First-principles data

bare Cu(111), surface Cu atom (bonded to 9 Cu, and to C and W of the adsorbate; 0.1 Å above the adsorbate-free surface's top heavy atom; one of 2 alike) beside reacted W(CO)6 (split into C5O5W (on Cu) and CO (on Cu)), coverage 1.14 per nm² | r2SCAN+rVV10 (remark: other products may be lower) | shortest Cu–Cu bond length 2.51 Å | maximum Cu–Cu bond length 2.55 Å | Cu–C(ads) bond length 2.45 Å | Cu–W(ads) bond length 2.76 Å